Computed values

Ru(CH3C(O)CHC(CH2)O)(acac) adsorbed on Ru(10-15), acac: acetylacetonate | optB88-vdW//rev-vdW-DF2 (remark: the same calculation in rev-vdW-DF2 missed its lab check) | formation energy taking Ru(s), CH₄(g), H₂O(g) and H₂(g) as the reference states: 6.55 eV